Calculated properties

crystal; space group; system; method; result
AlB3P4; P-43m; +1.5% uniaxial strain along [111], other dimensions held; PBEsol; "mean nearest-neighbor separation 2.056 angstrom; shortest center-to-vertex distance in the P coordination polyhedron 2.029 angstrom; longest P–X distance (X = first-shell neighbor) 2.246 angstrom"
CdZnTe2; R3m; on the lattice of HgZnTe2; PBE; "mean nearest-neighbor separation 2.731 angstrom; ⟨dNN⟩ (Cd site, 4-fold coordination) 2.836 angstrom"